First-principles data

| Formula | Case | Theory | Remark | Result |
|---|---|---|---|---|
| loss of one H atom from adsorbed (CH3)3CNH2 to the Ir(111) surface, leaving CH3C(CH2)(CH3)NH2* and H*, at a CH2CHCH2 precoverage of 2.9 per nm² | periodic surface cell of 1.03 square nanometres | harmonic transition-state theory on r2SCAN+rVV10//rev-vdW-DF2 | the same calculation in rev-vdW-DF2 missed its lab check on clean surfaces' barriers; may be too fast, as any rise to the separated fragments isn't counted | base-10 logarithm of the forward reaction rate constant in s⁻¹ at 200 °C 6.6; base-10 logarithm of the forward reaction rate constant in s⁻¹ at 300 °C 7.6; base-10 logarithm of the forward reaction rate constant in s⁻¹ at 400 °C 8.3 |
| reaction Ru(C2H5)Cp(CO)2* → Ru(cyclo[CCHCHCHCH])(C2H5)(CO)2* + H* on Ru(0001) precovered with 7.5 NH per nm² | periodic surface cell of 1.59 square nanometres | harmonic transition-state theory on r2SCAN+rVV10//rev-vdW-DF2 | the same calculation in rev-vdW-DF2 missed its lab check on clean surfaces' barriers; the layer has a lower arrangement that the search missed; may be too fast, as any rise to the separated fragments isn't counted | base-10 logarithm of the forward reaction rate constant in s⁻¹ at 200 °C 8.9; base-10 logarithm of the forward reaction rate constant in s⁻¹ at 300 °C 9.5; base-10 logarithm of the forward reaction rate constant in s⁻¹ at 400 °C 9.9; log10 of the reactive sticking probability at 300 °C, assuming no blocking by the layer 0.0 |
| reaction Rh(cod)(Cp)* → Rh(cod)* + (Cp)* on Rh(211) precovered with 11.2 H per nm² | 1.78 nm² cell, cod: 1,5-cyclooctadiene | harmonic transition-state theory on r2SCAN+rVV10//rev-vdW-DF2 | the same calculation in rev-vdW-DF2 missed its lab check on clean surfaces' barriers; an adsorbate's ring lies on the surface, and has nearly left its metal; the barrier may be too high, as the path starts above the reactants' lowest state; the slab's lower magnetic state isn't used; may be too fast, as any rise to the separated fragments isn't counted | base-10 logarithm of the forward reaction rate constant in s⁻¹ at 200 °C 3.6; base-10 logarithm of the forward reaction rate constant in s⁻¹ at 300 °C 5.1; base-10 logarithm of the forward reaction rate constant in s⁻¹ at 400 °C 6.2 |
| surface reaction CH3CH(CH3)OH_ads → CH3CH(CH2)OH_ads + H_ads on Mo(110) with 8.0 × 10¹⁴ cm⁻² of preadsorbed Cl | periodic surface cell of 1.12 square nanometres | harmonic transition-state theory on rev-vdW-DF2 | this method missed its lab check on clean surfaces' barriers; the layer rearranges into a higher form than its reference, and a lower one may exist; the barrier may be too high, as the path starts above the reactants' lowest state; may be too fast, as any rise to the separated fragments isn't counted | base-10 logarithm of the forward reaction rate constant in s⁻¹ at 200 °C -3.0; base-10 logarithm of the forward reaction rate constant in s⁻¹ at 300 °C -0.3; base-10 logarithm of the forward reaction rate constant in s⁻¹ at 400 °C 1.6 |